Relaxed structures from a DFT study of Ge on Si's site near the interface of pseudomorphic Si0.75Ge0.25 on Si(001)

They can include metastable forms and reference structures, such as a clean host or a free molecule. Learned potentials proposed many of the starting structures, and made any amorphous part.

A periodic cell (Ge31Si209), relaxed in HSE06:
240
Lattice="12.174 0 0 0 12.174 0 0 0 32.9198" pbc="T T T"
Si 7.914 0.599 0.685
Si 11.563 1.855 0.691
Si 3.037 3.031 0.709
Si 6.679 4.288 0.687
Ge 10.343 5.475 0.713
Si 1.829 6.684 0.707
Si 5.468 7.927 0.704
Ge 9.12 9.136 0.712
Ge 0.63 10.307 0.689
Si 4.27 11.565 0.714
Ge 0.013 0.026 2.086
Si 3.659 1.215 2.079
Ge 7.31 2.444 2.081
Si 10.969 3.632 2.105
Si 2.405 4.849 2.059
Si 6.106 6.11 2.052
Si 9.752 7.31 2.12
Si 1.231 8.478 2.108
Si 4.856 9.739 2.086
Si 8.47 10.98 2.087
Ge 4.248 5.497 3.436
Si 7.911 6.711 3.435
Si 1.865 0.611 3.466
Si 5.468 1.796 3.46
Si 9.164 3.029 3.477
Si 0.603 4.276 3.459
Si 11.582 7.893 3.476
Si 3.04 9.136 3.465
Si 6.668 10.354 3.46
Ge 10.305 11.569 3.497
Si 6.088 0.003 4.838
Si 3.61 7.32 4.84
Si 7.294 8.517 4.787
Si 10.974 9.708 4.828
Si 2.468 10.975 4.823
Si 9.719 1.246 4.896
Ge 1.209 2.435 4.87
Ge 4.869 3.626 4.877
Ge 8.533 4.88 4.853
Si 0.005 6.077 4.856
Si 7.886 0.642 6.223
Si 1.822 6.682 6.225
Ge 5.479 7.884 6.204
Ge 9.135 9.078 6.202
Ge 0.621 10.369 6.223
Si 4.261 11.618 6.2
Si 11.533 1.826 6.273
Si 3.029 3.05 6.287
Si 6.708 4.252 6.264
Si 10.384 5.464 6.253
Si -0.001 0.029 7.645
Si 3.656 1.226 7.62
Si 7.303 2.44 7.621
Si 10.958 3.651 7.641
Si 2.428 4.878 7.625
Si 6.08 6.051 7.625
Si 9.722 7.246 7.62
Si 1.208 8.498 7.582
Ge 4.882 9.787 7.599
Ge 8.54 10.976 7.612
Si 1.834 0.631 8.99
Si 5.476 1.856 8.98
Si 9.126 3.03 8.996
Si 0.614 4.267 9.002
Si 4.261 5.444 8.989
Si 7.903 6.646 8.975
Ge 11.554 7.915 9.004
Ge 3.005 9.144 9.001
Si 6.712 10.356 9.002
Si 10.377 11.575 9.025
Ge 6.116 0.029 10.377
Si 9.73 1.211 10.367
Si 1.254 2.454 10.358
Si 4.867 3.646 10.381
Si 8.485 4.842 10.353
Si 0.026 6.075 10.386
Ge 3.659 7.267 10.41
Ge 7.315 8.502 10.377
Si 10.952 9.763 10.413
Si 2.374 10.988 10.374
Ge 11.591 1.794 11.743
Ge 10.318 5.509 11.736
Si 7.951 0.63 11.788
Si 3.046 3.057 11.757
Si 6.688 4.256 11.752
Si 1.808 6.672 11.795
Si 5.5 7.871 11.797
Si 9.136 9.162 11.781
Si 0.607 10.342 11.77
Ge 4.22 11.579 11.764
Si 3.611 1.245 13.146
Si 7.322 2.455 13.127
Si 9.696 7.339 13.143
Si 1.239 8.524 13.125
Ge 10.954 3.656 13.175
Si 2.449 4.864 13.15
Si 6.098 6.059 13.158
Ge 4.879 9.711 13.187
Si 8.526 10.973 13.152
Si 0.01 12.133 13.164
Si 1.829 0.575 14.515
Ge 5.476 1.83 14.527
Si 9.09 3.075 14.54
Si 0.647 4.253 14.52
Si 4.268 5.475 14.524
Si 7.905 6.703 14.53
Ge 11.554 7.947 14.512
Si 10.348 11.558 14.515
Si 3.017 9.103 14.555
Si 6.732 10.358 14.554
Ge 9.716 1.222 15.912
Ge 1.23 2.416 15.92
Si 4.873 3.681 15.924
Si 8.511 4.891 15.911
Ge 0.016 6.066 15.925
Si 3.664 7.29 15.902
Si 7.313 8.524 15.906
Si 10.938 9.777 15.92
Si 2.433 10.946 15.897
Si 6.084 12.151 15.926
Si 7.877 0.596 17.308
Si 11.554 1.835 17.317
Si 3.079 3.047 17.302
Si 6.697 4.275 17.281
Si 10.323 5.468 17.297
Si 1.874 6.673 17.289
Si 5.483 7.917 17.267
Si 9.128 9.132 17.281
Si 0.597 10.388 17.257
Si 4.252 11.552 17.274
Si 3.664 1.208 18.645
Si 7.296 2.442 18.646
Si 6.084 6.095 18.643
Si 9.729 7.305 18.647
Ge 1.222 8.533 18.645
Si 4.876 9.737 18.641
Si 12.172 0.008 18.656
Si 10.944 3.658 18.664
Si 2.446 4.859 18.663
Si 8.517 10.95 18.654
Si 1.832 0.612 20.007
Si 5.48 1.826 20.013
Si 9.12 3.04 20.016
Si 0.606 4.265 20.012
Si 4.267 5.482 20.016
Si 7.905 6.699 20.009
Si 11.54 7.904 20.024
Si 3.073 9.145 20.031
Si 6.695 10.345 20.012
Si 10.346 11.561 20.01
Si 6.09 0 21.372
Si 9.736 1.213 21.372
Si 1.217 2.436 21.369
Si 4.87 3.653 21.373
Si 8.516 4.871 21.37
Si 12.171 6.086 21.377
Si 3.657 7.306 21.378
Si 7.301 8.521 21.375
Si 10.95 9.739 21.376
Si 2.441 10.967 21.377
Si 7.913 0.605 22.734
Si 11.564 1.825 22.728
Si 3.041 3.048 22.73
Si 6.695 4.26 22.734
Si 10.344 5.475 22.733
Si 1.825 6.7 22.732
Si 5.48 7.912 22.739
Si 9.126 9.131 22.737
Si 0.609 10.349 22.728
Si 4.264 11.573 22.736
Si 12.172 0.001 24.09
Si 3.652 1.224 24.093
Si 7.305 2.433 24.092
Si 10.954 3.65 24.092
Si 2.433 4.872 24.09
Si 6.088 6.085 24.096
Si 9.738 7.302 24.092
Si 1.216 8.525 24.092
Si 4.869 9.742 24.093
Si 8.52 10.956 24.098
Si 1.824 0.613 25.45
Si 3.042 9.134 25.45
Si 5.478 1.828 25.452
Si 9.13 3.04 25.453
Si 0.607 4.263 25.45
Si 4.259 5.478 25.451
Si 7.915 6.693 25.454
Si 11.563 7.914 25.451
Si 6.693 10.348 25.455
Si 10.348 11.567 25.453
Si 6.083 0.001 26.812
Si 9.739 1.218 26.816
Si 1.216 2.438 26.811
Si 4.869 3.653 26.81
Si 8.52 4.865 26.813
Si 12.172 6.088 26.812
Si 3.65 7.306 26.806
Si 7.306 8.52 26.811
Si 10.956 9.74 26.812
Si 2.434 10.961 26.809
Si 7.908 0.608 28.171
Si 11.566 1.83 28.174
Si 3.045 3.046 28.17
Si 6.692 4.258 28.172
Si 10.345 5.474 28.171
Si 1.826 6.699 28.168
Si 5.478 7.91 28.165
Si 9.13 9.133 28.172
Si 0.61 10.35 28.168
Si 4.257 11.568 28.173
Si 0.005 0.002 29.528
Si 3.651 1.222 29.534
Si 7.298 2.431 29.534
Si 10.956 3.654 29.539
Si 2.436 4.874 29.527
Si 6.078 6.084 29.528
Si 9.733 7.301 29.526
Si 1.221 8.525 29.529
Si 4.872 9.735 29.522
Si 8.52 10.96 29.533
Si 1.827 0.61 30.893
Si 5.473 1.827 30.902
Si 9.123 3.039 30.892
Si 0.616 4.265 30.891
Si 4.255 5.48 30.898
Si 7.901 6.697 30.882
Si 11.563 7.908 30.876
Si 3.054 9.125 30.888
Si 6.69 10.35 30.887
Si 10.351 11.574 30.884
Si 8.493 4.867 32.236
Si 0.019 6.098 32.244
Si 7.273 8.515 32.24
Si 10.953 9.735 32.218
Si 2.475 10.96 32.238
Si 9.742 1.219 32.258
Si 1.22 2.438 32.253
Si 4.855 3.654 32.263
Si 3.649 7.304 32.266
Si 6.085 12.171 32.257

A periodic cell (Ge61Si419), relaxed in HSE06:
480
Lattice="12.174 12.174 0 -12.174 12.174 0 0 0 32.9198" pbc="T T T"
Si -0.61 1.855 0.691
Ge -1.831 5.475 0.713
Si 1.83 6.684 0.707
Si -6.705 7.927 0.704
Si 5.469 7.927 0.704
Ge -3.054 9.135 0.712
Ge 9.12 9.136 0.712
Ge 0.63 10.308 0.689
Si -7.904 11.565 0.714
Si 4.27 11.565 0.714
Si -4.26 12.773 0.685
Si 7.914 12.773 0.685
Si -0.611 14.029 0.691
Si -9.137 15.205 0.709
Si 3.037 15.205 0.709
Si -5.495 16.462 0.687
Si 6.679 16.462 0.687
Ge -1.831 17.649 0.713
Si 1.83 18.858 0.707
Ge 0.63 22.482 0.689
Ge 0.013 0.026 2.086
Si -1.205 3.632 2.105
Si 2.405 4.849 2.058
Si -6.068 6.11 2.052
Si 6.106 6.111 2.052
Si -2.422 7.31 2.119
Si 1.231 8.478 2.107
Si -7.318 9.739 2.086
Si 4.856 9.739 2.086
Si -3.704 10.98 2.086
Si 8.47 10.98 2.086
Ge 0.013 12.2 2.086
Si -8.514 13.389 2.079
Si 3.659 13.389 2.079
Ge -4.864 14.618 2.081
Ge 7.31 14.618 2.081
Si -1.205 15.807 2.105
Si 2.405 17.023 2.058
Si -2.422 19.484 2.119
Si 1.231 20.652 2.107
Ge 4.248 5.497 3.437
Si -4.263 6.711 3.435
Ge 4.248 17.671 3.437
Si -4.263 18.885 3.435
Si -3.01 3.029 3.477
Si 0.603 4.276 3.459
Si -0.592 7.893 3.476
Si -9.134 9.136 3.465
Si 3.04 9.136 3.465
Si -5.505 10.354 3.46
Si 6.669 10.354 3.46
Ge -1.869 11.569 3.497
Ge 10.305 11.569 3.497
Si -10.309 12.785 3.467
Si 1.865 12.785 3.467
Si -6.705 13.97 3.461
Si 5.469 13.97 3.461
Si -3.01 15.204 3.477
Si 0.603 16.45 3.459
Si -0.592 20.067 3.476
Si 3.61 7.32 4.84
Si -4.879 8.517 4.787
Si 7.295 8.517 4.787
Si -1.2 9.708 4.828
Si -9.706 10.975 4.823
Si 2.468 10.975 4.823
Si -6.086 12.177 4.839
Si 6.088 12.177 4.838
Si 3.61 19.494 4.84
Si -1.2 21.882 4.828
Ge 1.21 2.435 4.87
Ge -3.641 4.879 4.853
Si 0.005 6.077 4.856
Si -2.455 13.419 4.896
Si 9.719 13.419 4.896
Ge 1.209 14.609 4.87
Ge -7.305 15.8 4.877
Ge 4.869 15.8 4.877
Ge -3.641 17.053 4.854
Si 0.005 18.251 4.857
Si 1.822 6.682 6.225
Ge -6.694 7.884 6.205
Ge 5.48 7.884 6.205
Ge -3.039 9.078 6.202
Ge 0.62 10.369 6.223
Si -7.913 11.618 6.201
Si 4.261 11.618 6.2
Si -4.288 12.816 6.224
Si 7.886 12.816 6.223
Si 1.822 18.856 6.225
Ge -3.039 21.252 6.202
Ge 0.621 22.543 6.223
Si -0.641 1.826 6.273
Si 3.03 3.05 6.287
Si -1.79 5.464 6.253
Si -0.641 14 6.274
Si 3.029 15.224 6.287
Si -5.466 16.426 6.265
Si 6.708 16.426 6.265
Si -1.79 17.638 6.253
Si 0 0.03 7.645
Si -1.216 3.651 7.641
Si 2.429 4.878 7.625
Si -2.452 7.246 7.62
Si 1.208 8.498 7.582
Ge -7.292 9.787 7.6
Ge 4.882 9.787 7.599
Ge -3.634 10.976 7.613
Ge 8.54 10.976 7.614
Si -0.001 12.203 7.645
Si -8.518 13.4 7.621
Si 3.656 13.399 7.62
Si -4.871 14.614 7.622
Si 7.303 14.614 7.621
Si -1.216 15.825 7.641
Si 2.428 17.052 7.625
Si -6.094 18.226 7.626
Si 6.08 18.225 7.626
Si -2.452 19.42 7.62
Si 1.208 20.672 7.583
Si 0.614 4.267 9.003
Si 4.262 5.444 8.99
Si -4.271 6.646 8.976
Ge -0.62 7.916 9.005
Ge 3.005 9.144 9.002
Si -5.462 10.356 9.003
Si 6.712 10.356 9.003
Si -1.798 11.575 9.026
Si 10.377 11.576 9.026
Si -10.34 12.806 8.991
Si 1.834 12.805 8.991
Si -6.697 14.03 8.982
Si 5.476 14.03 8.98
Si -3.049 15.204 8.998
Si 9.126 15.204 8.997
Si 0.614 16.44 9.003
Si 4.261 17.617 8.99
Si -4.271 18.82 8.976
Ge -0.619 20.089 9.005
Ge 3.005 21.318 9.002
Si 1.254 2.455 10.36
Si -3.689 4.842 10.354
Si 0.027 6.076 10.387
Ge 3.659 7.268 10.411
Ge -4.859 8.502 10.378
Ge 7.315 8.502 10.378
Si -1.222 9.763 10.414
Si -9.799 10.988 10.375
Si 2.374 10.988 10.375
Ge -6.056 12.202 10.379
Ge 6.116 12.203 10.378
Si -2.443 13.385 10.368
Si 9.731 13.387 10.369
Si 1.254 14.628 10.36
Si -7.307 15.82 10.383
Si 4.866 15.818 10.383
Si -3.69 17.016 10.355
Si 0.026 18.249 10.387
Ge 3.659 19.441 10.411
Si -1.221 21.937 10.414
Ge -0.583 1.797 11.746
Ge -1.856 5.509 11.737
Ge -0.583 13.967 11.745
Ge -1.856 17.683 11.737
Si 3.045 3.058 11.759
Si 1.808 6.672 11.796
Si -6.675 7.872 11.798
Si 5.499 7.871 11.799
Si -3.037 9.162 11.782
Si 9.137 9.162 11.782
Si 0.607 10.342 11.771
Ge -7.954 11.579 11.764
Ge 4.22 11.578 11.764
Si -4.221 12.803 11.791
Si 7.951 12.804 11.788
Si 3.045 15.229 11.761
Si -5.487 16.43 11.755
Si 6.688 16.429 11.752
Si 1.808 18.846 11.796
Si 0.607 22.516 11.771
Si -2.479 7.339 13.143
Si 1.239 8.524 13.126
Si -8.564 13.419 13.147
Si 3.609 13.416 13.15
Si -4.852 14.629 13.129
Si 7.322 14.629 13.128
Si -2.478 19.513 13.143
Si 1.239 20.698 13.125
Ge -1.218 3.66 13.179
Si 2.448 4.865 13.152
Ge -7.295 9.712 13.187
Ge 4.879 9.711 13.187
Si -3.645 10.972 13.156
Si 8.526 10.973 13.153
Si 0.01 12.132 13.165
Ge -1.22 15.83 13.175
Si 2.448 17.037 13.151
Si -6.078 18.234 13.162
Si 6.098 18.233 13.158
Si 0.01 24.307 13.165
Si 0.649 4.258 14.526
Si 4.263 5.478 14.53
Si -4.269 6.703 14.53
Ge -0.621 7.947 14.513
Si -1.821 11.556 14.521
Si 10.348 11.559 14.515
Si 1.827 12.744 14.521
Si -10.345 12.75 14.516
Ge -6.698 14.005 14.528
Ge 5.476 14.004 14.528
Si -3.083 15.248 14.541
Si 9.09 15.249 14.541
Si 0.647 16.426 14.521
Si 4.268 17.649 14.525
Si -4.269 18.876 14.531
Ge -0.62 20.121 14.513
Si 3.018 9.103 14.556
Si -5.442 10.359 14.555
Si 6.732 10.358 14.554
Si 3.017 21.278 14.556
Ge 1.23 2.417 15.921
Si -3.663 4.891 15.91
Ge 0.019 6.073 15.932
Si 3.658 7.293 15.909
Si -4.861 8.524 15.906
Si 7.313 8.523 15.906
Si -1.229 9.773 15.927
Si -9.741 10.947 15.898
Si 2.431 10.94 15.904
Si -6.09 12.152 15.927
Si 6.084 12.151 15.926
Ge -2.458 13.395 15.913
Ge 9.715 13.396 15.912
Ge 1.231 14.589 15.921
Si -7.302 15.856 15.925
Si 4.873 15.855 15.924
Si -3.663 17.064 15.911
Ge 0.017 18.239 15.925
Si 3.664 19.464 15.902
Si -1.236 21.95 15.921
Si -0.621 1.835 17.318
Si -1.851 5.469 17.297
Si 1.864 6.702 17.311
Si -6.69 7.918 17.268
Si 5.483 7.917 17.267
Si -3.045 9.132 17.281
Si 9.128 9.131 17.282
Si 0.607 10.358 17.279
Si -7.923 11.555 17.274
Si 4.252 11.551 17.273
Si -4.296 12.769 17.308
Si 7.877 12.769 17.308
Si -0.618 14.002 17.318
Si -9.097 15.228 17.303
Si 3.08 15.22 17.303
Si -5.478 16.449 17.281
Si 6.697 16.45 17.281
Si -1.85 17.639 17.298
Si 1.874 18.846 17.29
Si 0.596 22.562 17.258
Si -6.086 6.097 18.643
Si 6.083 6.095 18.643
Si -2.436 7.308 18.646
Si 1.222 8.532 18.645
Si -7.298 9.739 18.641
Si 4.867 9.733 18.64
Si -8.512 13.386 18.645
Si 3.664 13.381 18.645
Si -4.878 14.616 18.646
Si 7.296 14.616 18.646
Si -2.444 19.477 18.646
Ge 1.222 20.706 18.645
Si -0.004 0.007 18.656
Si -1.23 3.659 18.664
Si 2.443 4.868 18.664
Si -3.656 10.95 18.654
Si 8.513 10.948 18.654
Si 0.001 12.172 18.656
Si -1.228 15.827 18.664
Si 2.448 17.033 18.663
Si 0.607 4.265 20.012
Si 4.266 5.482 20.017
Si -4.262 6.702 20.008
Si -0.605 7.914 20.003
Si -9.101 9.145 20.031
Si 3.044 9.135 20.009
Si -5.479 10.345 20.012
Si 6.688 10.342 20.011
Si -1.827 11.561 20.011
Si 10.343 11.56 20.01
Si -10.344 12.786 20.007
Si 1.831 12.786 20.007
Si -6.695 14 20.013
Si 5.479 13.999 20.013
Si -3.053 15.214 20.016
Si 9.12 15.214 20.015
Si 0.608 16.439 20.012
Si 4.27 17.657 20.016
Si -4.269 18.873 20.009
Si -0.634 20.078 20.024
Si 1.217 2.436 21.368
Si -3.657 4.872 21.369
Si 0 6.091 21.37
Si 3.651 7.308 21.371
Si -4.872 8.521 21.374
Si 7.299 8.521 21.374
Si -1.218 9.736 21.369
Si -9.733 10.967 21.377
Si 2.438 10.961 21.37
Si -6.085 12.174 21.371
Si 6.088 12.173 21.37
Si -2.438 13.387 21.371
Si 9.735 13.387 21.371
Si 1.217 14.61 21.368
Si -7.304 15.827 21.373
Si 4.871 15.827 21.373
Si -3.658 17.045 21.369
Si -0.003 18.259 21.376
Si 3.658 19.48 21.378
Si -1.225 21.912 21.375
Si -0.61 1.825 22.727
Si 3.041 3.047 22.73
Si -1.827 5.479 22.727
Si 1.825 6.699 22.731
Si -6.693 7.912 22.738
Si 5.475 7.914 22.734
Si -3.043 9.129 22.731
Si 9.125 9.131 22.736
Si 0.609 10.349 22.727
Si -7.91 11.573 22.736
Si 4.262 11.569 22.731
Si -4.26 12.779 22.733
Si 7.913 12.778 22.733
Si -0.61 14 22.728
Si 3.042 15.221 22.729
Si -5.479 16.434 22.733
Si 6.696 16.435 22.733
Si -1.83 17.649 22.732
Si 1.826 18.874 22.731
Si 0.608 22.523 22.727
Si -0.002 0.001 24.089
Si -1.218 3.653 24.088
Si 2.433 4.872 24.09
Si -6.086 6.085 24.095
Si 6.085 6.087 24.092
Si -2.435 7.303 24.09
Si 1.216 8.525 24.09
Si -7.304 9.742 24.091
Si 4.869 9.742 24.091
Si -3.651 10.955 24.093
Si 8.519 10.956 24.097
Si -0.001 12.175 24.089
Si -8.522 13.398 24.093
Si 3.651 13.395 24.089
Si -4.869 14.607 24.091
Si 7.305 14.607 24.09
Si -1.22 15.824 24.091
Si 2.433 17.046 24.089
Si -2.437 19.476 24.091
Si 1.216 20.699 24.091
Si -3.043 3.041 25.45
Si 0.607 4.263 25.449
Si 4.259 5.478 25.45
Si -9.131 9.134 25.449
Si 3.042 9.134 25.449
Si -10.35 12.786 25.449
Si 1.824 12.786 25.449
Si 5.477 14 25.449
Si 0.607 16.437 25.45
Si 4.259 17.652 25.45
Si -4.258 6.693 25.453
Si -0.61 7.914 25.45
Si -5.479 10.347 25.452
Si 6.692 10.348 25.454
Si -1.826 11.566 25.453
Si 10.348 11.567 25.453
Si -6.696 14.002 25.451
Si -3.044 15.214 25.452
Si -4.261 18.867 25.451
Si -0.611 20.088 25.45
Si 1.216 2.438 26.81
Si -3.654 4.865 26.811
Si -0.002 6.088 26.811
Si 3.65 7.306 26.806
Si -4.868 8.52 26.809
Si 7.305 8.52 26.809
Si -1.217 9.74 26.811
Si -9.74 10.961 26.808
Si 2.434 10.961 26.808
Si -6.089 12.174 26.81
Si 6.083 12.175 26.811
Si -2.435 13.391 26.815
Si 9.739 13.393 26.814
Si 1.217 14.612 26.81
Si -7.305 15.827 26.809
Si 4.868 15.825 26.808
Si -3.655 17.04 26.811
Si -0.002 18.262 26.811
Si 3.651 19.48 26.806
Si -1.218 21.914 26.811
Si -0.607 1.83 28.173
Si 3.045 3.046 28.169
Si -1.829 5.474 28.17
Si 1.827 6.699 28.168
Si -6.696 7.91 28.164
Si 5.478 7.91 28.164
Si -3.044 9.132 28.171
Si 9.13 9.133 28.171
Si 0.611 10.35 28.168
Si -7.916 11.567 28.171
Si 4.257 11.568 28.172
Si -4.265 12.782 28.171
Si 7.909 12.783 28.17
Si -0.607 14.004 28.173
Si 3.045 15.22 28.169
Si -5.482 16.432 28.172
Si 6.692 16.431 28.171
Si -1.83 17.648 28.169
Si 1.827 18.873 28.167
Si 0.611 22.524 28.168
Si -1.218 3.653 29.538
Si 2.436 4.874 29.527
Si 6.078 6.084 29.527
Si -2.441 7.301 29.525
Si 1.221 8.525 29.528
Si -7.302 9.735 29.521
Si 4.872 9.735 29.521
Si -3.654 10.959 29.532
Si 8.52 10.96 29.531
Si -12.169 12.176 29.527
Si 0.005 12.176 29.528
Si -8.522 13.396 29.532
Si 3.651 13.396 29.533
Si -4.876 14.605 29.533
Si 7.298 14.605 29.533
Si -1.218 15.828 29.538
Si 2.436 17.048 29.527
Si 6.078 18.258 29.526
Si -2.441 19.475 29.525
Si 1.221 20.699 29.528
Si 0.616 4.265 30.89
Si 4.255 5.48 30.897
Si -4.273 6.696 30.882
Si -0.61 7.908 30.876
Si -9.12 9.125 30.887
Si 3.054 9.125 30.887
Si -5.484 10.349 30.887
Si 6.69 10.35 30.887
Si -1.823 11.574 30.884
Si 10.351 11.574 30.884
Si -10.346 12.784 30.893
Si 1.828 12.784 30.893
Si -6.701 14.001 30.901
Si 5.473 14.001 30.901
Si -3.05 15.213 30.891
Si 9.124 15.213 30.891
Si 0.616 16.439 30.89
Si 4.255 17.654 30.897
Si -4.272 18.871 30.882
Si -0.611 20.082 30.875
Si -3.68 4.866 32.235
Si 0.02 6.098 32.243
Si -4.901 8.515 32.24
Si 7.273 8.515 32.24
Si -1.221 9.735 32.217
Si -9.699 10.961 32.238
Si 2.475 10.961 32.238
Si -3.68 17.041 32.235
Si 0.02 18.272 32.243
Si -1.221 21.909 32.217
Si 1.22 2.438 32.253
Si 3.649 7.304 32.265
Si -6.088 12.171 32.257
Si 6.086 12.171 32.257
Si -2.432 13.392 32.258
Si 9.742 13.392 32.257
Si 1.22 14.612 32.253
Si -7.318 15.828 32.262
Si 4.855 15.828 32.262
Si 3.649 19.478 32.265
